Computed values

beryllium-doped 3C-SiC (F-43m) with [Be_Si] = 7.6×10²⁰ cm⁻³ (1.56% of that sublattice), periodic array of neutral dopants, at the undoped r2SCAN lattice, site symmetry 3m, no spin-orbit coupling | r²SCAN (remark: not checked against measurements; another form is close in energy, and other methods may prefer it) | Fermi energy measured down from the top of the valence band in the dopant-free host with as many holes and a uniform neutralizing background 0.096 eV
bixbyite In2O3 in Ia-3, F on O's site next to a vacancy of In, on the In site with 6 O neighbours at a mean 2.19 Å, net spin 1 μB at charge +1 and 0 μB at charge 0 | HSE (remark: one charge is never the lowest (negative U); a lower electronic state was found; the host also self-traps holes; from an extrapolated curve; such barriers missed their lab check, and real ones can be far lower) | height of the crossing point above the initial-state minimum in the configuration coordinate diagram, hole capture at q = 0 0.05 eV
In silicate In-O scission by HF with H₃O⁺ (aqueous, cluster model In(OH)₂(H₂O)-OSi(OH)₃), 3 further explicit waters, etchant at 1 mol/L, its parts already together, a path on which the metal first binds the new group | ωB97M-V/C-PCM//B3LYP-D4 (remark: this method missed its lab check; includes the metal's uptake of water; the metal may hold too few waters; forms with a further bridge, which can be much lower, were left out) | ΔG(separated reactants → product complex) at 25 °C -108.8 kJ mol⁻¹
beta-Ga2O3 in C2/m, Zr on Ga's site next to interstitial O, charge 0, spin 1/2, on the Ga site with 6 O at a mean 2.00 Å, about C1 symmetry, nucleus: O with 3 Ga at 1.84 to 1.94 Å, 2.19 Å from the atom with the most spin | PBEsol on HSE06 geometries (remark: this charge is never the stable one) | ¹⁷O hyperfine coupling (A_xx + A_yy + A_zz)/3 -38.5 MHz | anisotropic ¹⁷O hyperfine coupling constant b (A∥ = a + 2b) -26.6 MHz | electric quadrupole interaction constant eQV_zz/h of O-17 3.96 MHz | site spin magnetisation (Voronoi-cell integration) 0.159 electrons
hexagonal gallium mononitride, Al_Ga–Nᵢ, charge +2, C1 symmetry, local vibrational mode: the 3rd highest of 8 | RPBE at r2SCAN's lattice (remark: may lie within the host's longitudinal optical band) | harmonic frequency calculated in the 72-atom host supercell with one k-point 775 1/cm
reaction Ta(NH2)Cp(CO)2* → TaCp(CO)2* + NH2* on N-terminated ε-TaN(10-11) | r2SCAN+rVV10//rev-vdW-DF2 (remark: this method puts whole depositions too far uphill; a pose with a barely broken bond is lower) | surface reaction energy ΔE, each adsorbate in its own cell -0.71 eV
bare Si(100)-p(2×2) surface with asymmetric dimers, one impact of a neutral 25 eV H atom, incident along the normal, on a line that passes 1.79 Å from Si at the top and 0.84 Å from Si 1.4 Å below the top, slab at 0 K | r2SCAN molecular dynamics (remark: the pseudopotentials make the closest collision's repulsion too low; one trajectory, not a mean) | final E_k(remaining atoms) at t = 62 fs 5.32 eV | final ΔE_pot (t = 62 fs) 4.65 eV | dissipated energy E_diss from damping that mimics the surrounding solid (end of run, 62 fs) 0.05 eV
w-aluminium nitride, Ge_Al–V_N, charge -3, spin 1/2, about Cs symmetry, nucleus: N with 4 Al at 1.88 to 1.92 Å, 3.76 Å from the atom with the most spin, mean of 2 alike | HSE | p-projected spin magnetization within the atom's PAW sphere 0.021 electrons
O on C's site with added H near the interface of nitrided SiO2 on the polar faces of 4H-SiC, 6.8 Å into the 4H-SiC from interface 1, the Si face, (0001), of 4H-SiC against nitrided SiO2 | r²SCAN (remark: one site in one model; the passivant doesn't stay bonded at the defect; not checked against measurements) | binding energy of H relative to a free H atom (positive if bound), charge state +1 before and after binding 2.26 eV | binding energy of H relative to a free H atom (positive if bound), charge state 0 before and after binding 1.73 eV | E_b(H) (free-atom reference, E_F = E_V of 4H-SiC, positive if bound) 0.71 eV | energy released on binding a free H atom with the Fermi level in the middle of the 4H-SiC band gap 2.01 eV | H removal energy referenced to the free atom at E_F = E_v + E_g of 4H-SiC (positive if bound) 1.73 eV
the gas-phase protolysis WCl6 + CH3SH → W(CH3S)Cl5 + HCl | ωB97X-D3(BJ) | ΔS_rxn at 298 K and 1 bar 2.0 J/(mol K) | zero-point energy correction to the reaction enthalpy -3.1 kJ mol⁻¹
diffusion of the pair of substitutional Cu and a vacancy on Ni sites along the Σ5 (310)[001] symmetric tilt grain boundary in CsCl-type NiAl | r²SCAN (remark: not checked against measurements; a lower path may exist) | [001] migration barrier 1.37 eV | [13̄0] migration barrier 3.02 eV | migration barrier along the easiest direction, referenced to bulk -1.45 eV | migration barrier in the easiest direction minus the bulk's, plus the segregation energy -1.87 eV
adsorbate-free Co(0001), surface Co atom (bonded to 9 Co, and to W of the adsorbate; 0.1 Å below the adsorbate-free surface's top heavy atom) beside the adsorbed product of the step WCl5 → WCl4* + Cl*, coverage 1.19 per nm² | PBEsol ΔSCF on r2SCAN+rVV10 geometries (remark: its lab check passed, but had no case like this; the program warned about the relaxation's electronic state; its calibration, in a metal, may not carry over; the product may have lower forms; about the mean of a spin-split line) | Co 2p3/2 core-level binding energy relative to E_F (calibrated against one experimental peak) 778.65 eV
amorphous In-Zn-O with In:Zn = 1:5, O atom (of a hydroxyl; neighbours Zn at 1.99 Å (which has 5 O), Zn at 2.03 Å (4 O), Zn at 2.15 Å (5 O); H at 0.967 Å; 0.97 Å from the defect) at interstitial H (charge +1; as a hydroxyl; nearest metals Zn at 2.2 Å, Zn at 2.3 Å, Zn at 2.5 Å, Zn at 2.8 Å and Zn at 2.9 Å), 1 eV broadening, energy scale calibrated to ZnO's measured peak | r2SCAN with a full core hole (remark: not checked against measurements; a learned potential made the glass) | cross section at the 1st of 5 maxima in the O K-edge NEXAFS spectrum 0.56 Mb | cross section at the 2nd of 5 maxima in the O K-edge NEXAFS 0.84 Mb | O K-edge XANES peak cross-section (peak 3 of 5) 1.16 Mb | O K-edge NEXAFS peak height (absolute cross section, 4th of 5 peaks) 0.63 Mb | O K-edge NEXAFS peak height (absolute cross section, 5th of 5 peaks) 0.48 Mb
clean (110)-oriented InP surface, reaction Te(C2H5)2(g) → TeC2H5* + C2H5* (dissociative adsorption; TeC2H5 goes to the In atom and C2H5 to the P atom) at two bonded surface atoms (bare In and bare P), 1.47 nm² cell | r2SCAN+rVV10 | product bond length r(Te–In) for the newly formed bond 2.76 Å | product bond length r(C–P) for the newly formed bond 1.87 Å
V_N near the SiO₂/GaN interface on the polar faces of GaN, 0.7 Å into the GaN from interface 2, the N face, (000-1), of GaN against SiO2, at a site bonded to 3 Ga + 1 Si | HISS (remark: one site in one model; the defect moves or rebonds away from this site; the same calculation in HSE06 missed its lab check) | effective correlation energy U for defect charge q = +1 4.34 eV | effective correlation energy U for defect charge q = 0 -1.55 eV
a free-standing (101) film of 5 cation layers cut from tetragonal (P42/nmc) HfO2, indexed on a 3.6 × 3.6 × 5.2 Å cell, with 5 H2O taken up on each face per 45 Å² cell | r2SCAN on r2SCAN+rVV10 geometries (remark: the same calculation in r2SCAN+rVV10 missed its lab check; the bare film is only metastable; it may have no barrier to the lower form; only metastable) | binding energy per adsorbed H₂O relative to the pristine film (negative for favorable binding) -1.052 eV
thermal atomic layer deposition of RuAl from Ru(CO)₅ followed by Al(CH₃)₃ on the mixed Al/Ru-terminated RuAl(110) surface, doses: 10 Pa for 2 s then 100 Pa for 10 s, with 5 s purges | a mean-field microkinetic model on optB88-vdW//rev-vdW-DF2 (worse than guessing on published processes) (remark: this model missed its lab check; growth from the precursor alone may be false; the model has no sink for the precursor's carbon, so any that stays limits growth; saturation is unsure, as dense layers rebuild the surface; no growth of RuAl, with solid C favoured; that may be false, as this functional puts deposition too far uphill) | net growth per cycle (GPC) of Al at 100 °C 0.00 atoms/nm² | net growth per cycle (GPC) of Ru at 100 °C 0.00 atoms/nm² | net growth per cycle (GPC) of Al at 200 °C 0.00 atoms/nm² | net growth per cycle (GPC) of Ru at 200 °C 0.00 atoms/nm² | net growth per cycle (GPC) of Al at 300 °C 0.00 atoms/nm² | net growth per cycle (GPC) of Ru at 300 °C 0.00 atoms/nm²
zirconium(IV) silicate in No. 141, N_O–Y_Zr, in its lowest form at each charge | DD-r2SCAN (remark: not checked against measurements) | V_rel (q = 0) 11.0 Å3
adsorbate-free Mo(110), band of the antisymmetric C-H stretch of CH3 bonded to Ga and Mo (one mode per cell) at the reacting site after the step GaMe3 → GaMe2* + Me*, 1.1 nm² cell | GGA-PBEsol (remark: the product may have lower forms) | average length of the stretching bonds 1.103 Å
4H-SiC(0001) slab whose top-layer Si atoms are each capped with a single H, etch step (*C)3SiH + H2O2(g) → (*C)2SiH(OH) + *C(OH) (H2O2 breaking the Si-C back bond), 0.98 nm² cell | RPBE//r2SCAN+rVV10 (remark: r2SCAN+rVV10 missed its lab check on barriers; a higher saddle may lie on the way; a lower path may exist; a structure isn't fully relaxed; on the hexagonally stacked one of this polytype's two terraces; other bonds change too; the saddle covers only part of the step; the saddle may be that of another motion) | barrier height referenced to an intermediate 5.70 eV | ΔE_TS vs. isolated reactants 1.55 eV | activation barrier in the backward direction from an intermediate 5.31 eV
ordered Hf₀.₅Zr₀.₅O₂ in No. 7, Si_Hf–V_O, on the O site with 2 Hf + 1 Zr neighbours at a mean 2.11 Å, net spin 1 μB at charge +1 and 0 μB at charge 0, in a metastable form at charge +1 | DD-r2SCAN + one-dimensional multiphonon theory with HSE06 coupling (remark: it has rearranged away from the named sites; one charge is never the lowest (negative U); the host also self-traps holes; such values missed their lab check badly, and real capture can be far faster) | σ_p (direct multiphonon, 300 K, q = 0) 3.5e-22 cm²
the reaction Ir(CH2CHCHCH2)(Cp)* → Ir(cyclo[CCHCHCHCH])(CH2CHCHCH2)* + H* on Ir(211) precovered with 7.7 NH per nm², 1.82 nm² cell | optB88-vdW//rev-vdW-DF2 (remark: the same calculation in rev-vdW-DF2 missed its lab check on clean surfaces' barriers) | activation energy (E_a) relative to the adsorbed reactant state 1.31 eV | transition-state destabilization relative to the clean surface, both energies referenced to the gas (positive = less stable) 3.28 eV
β-Ga₂O₃ (space group C2/m) doped with 1.6×10²¹ cm⁻³ Te (4.17% substitution on the Ga sublattice), periodic array of neutral dopants, site beside 6 O, at the undoped r2SCAN lattice, site symmetry m, no spin-orbit coupling | HSE06 on r2SCAN geometries (remark: not checked against measurements; another form is close in energy, and other methods may prefer it) | theoretical average majority-spin Te p-level energy in the gap above the valence-band edge 3.59 eV | theoretical E_min − E_VBM of the majority-spin Te p in-gap band 3.50 eV | theoretical upper edge of the majority-spin tellurium p level in the band gap above the valence-band maximum 3.69 eV | occupation of the majority-spin Te-p level between the VBM and CBM 100 % | majority-spin Te p gap-level weight on Te 55 %
amorphous In-Zn-O with In:Zn = 1:2, Zn atom (bonded to 4 O; 3.62 Å from the defect) (the lower in coupling of 2 such) at interstitial H (charge -1; as H on metal; nearest metals Zn at 1.7 Å, Zn at 1.7 Å, Zn at 2.6 Å, Zn at 2.7 Å and Zn at 2.9 Å) | LAK on r2SCAN geometries (remark: such values missed their lab check; a learned potential made the glass; usually not the lowest form at this charge; includes a lasting rearrangement of the glass) | QCC C_Q for Zn-67 -11.4 MHz
amorphous In-Ga-O with In:Ga = 3:1, O atom (bonded to 2 In and 2 Ga at 1.89 to 2.27 Å), defect-free, quenched sample 7 | HSE06 on r2SCAN geometries (remark: such values missed their lab check; a learned potential made the glass) | nuclear quadrupole coupling constant C_Q of ¹⁷O -2.36 MHz
bare Au(111), ordered monolayer of the amine C12H27N (R-NH2 → RNH2*, R = dodecyl) | rev-vdW-DF2 (remark: this kind of calculation missed its lab check; without the herringbone reconstruction; at one density or more, not every molecule is bonded to the surface) | coverage Γ of lowest E per molecule (tested at 3.92, 4.58 and 5.49) 5.49 molecules/nm²
alpha-Al2O3 in R-3c, Si on Al's site next to Si on Al's site, charge -1, spin 1/2, about C3 symmetry, nucleus: O with 1 Si at 1.79 Å and 3 Al at 1.85 to 2.03 Å, 1.79 Å from the atom with the most spin, mean of 3 alike | HSE (remark: this charge is never the stable one) | p-projected spin magnetization within the atom's PAW sphere 0.049 electrons
amorphous Ga-Zn-O with Ga:Zn = 2:1, O atom (neighbours Ga at 1.87 Å (which has 3 O), Ga at 1.88 Å (5 O), Ga at 1.98 Å (5 O); 3.06 Å from the defect) at an O vacancy (charge 0; the missing O was bonded to 3 Ga; nearest metals Ga at 1.4 Å, Ga at 1.6 Å, Ga at 2.0 Å, Zn at 3.4 Å and Ga at 3.5 Å), 1 eV broadening, energy scale calibrated to ZnO's measured peak | r2SCAN with a full core hole (remark: not checked against measurements; a learned potential made the glass) | cross section at the 1st of 5 maxima in the O K-edge NEXAFS spectrum 0.79 Mb | cross section at the 2nd of 5 maxima in the O K-edge NEXAFS 0.74 Mb | O K-edge XANES peak cross-section (peak 3 of 5) 0.95 Mb | O K-edge NEXAFS peak height (absolute cross section, 4th of 5 peaks) 0.75 Mb | O K-edge NEXAFS peak height (absolute cross section, 5th of 5 peaks) 0.40 Mb
tantalum(IV) carbide in No. 225, substrate-free layer, 0.89 nm thick, parallel to the (100) plane, 4 atomic layers, 300 K, current along [001] | r²SCAN (remark: not checked against measurements) | ballistic Landauer conductance per unit width at μ − E_F = -0.2 eV 9.69 G₀/nm | ballistic Landauer conductance per unit width at μ − E_F = -0.1 eV 9.96 G₀/nm | ballistic Landauer conductance per unit width at μ − E_F = +0.1 eV 10.5 G₀/nm | ballistic Landauer conductance per unit width at μ − E_F = +0.2 eV 10.8 G₀/nm
Ge(111) surface with each topmost Ge atom bonded to one H atom, etch step (*Ge)GeH2(OH) + HCl(g) → *GeH + GeH2Cl(OH)(g) (HCl breaking the last Ge-Ge back bond), 1.25 nm² cell | r2SCAN+rVV10 (remark: not checked against measurements) | adsorption energy ΔE_ads of the unreacted species (more negative = more strongly bound) -0.41 eV | reaction energy ΔE_r (free reactants → free products) -0.19 eV | reaction energy ΔE_r (free reactants to adsorbed products, desorption excluded) -0.43 eV | desorption energy of the gas-phase product 0.25 eV
wurtzite CdS (P63mc) with Ga on 2.78% of the Cd sites (5.5×10²⁰ cm⁻³), periodic array of neutral dopants, at the undoped r2SCAN+rVV10 lattice, no spin-orbit coupling | HSE06 on r2SCAN geometries (remark: not checked against measurements) | valence-band shift ΔE_v relative to the undoped crystal, aligned at the host cores -0.038 eV | spectral weight retained by the valence band edge 94 % | Ga-projected weight of the valence-band edge 0.1 % | doping-induced conduction band edge shift (aligned at the host cores) -0.159 eV | unfolded weight at the conduction band edge E_c 96 % | Ga character of the CBM 3.6 %
the aqueous cleavage of the Ga-O bond of Ga(OH)2(H2O)-OZn(OH)(H2O)2 (a cluster model of an oxide of In, Ga, Zn or Sn, such as IGZO or ITO) by water, 3 further explicit waters, in pure water, hydrolysis | ωB97M-V/C-PCM//B3LYP-D4 (remark: this method missed its lab check; the metal has fewer neighbors than in many solids, so may react far more easily than its film; the metal may hold too few waters; ωB97M-V's barriers on metals are below measured ones; forms with a further bridge, which can be much lower, were left out) | Gibbs energy of activation at 25 °C taken as the largest increase from the reactants or any preceding minimum 34.6 kJ mol⁻¹ | log10 k (Eyring, per bond, k in s⁻¹, 25 °C, pure water) 6.7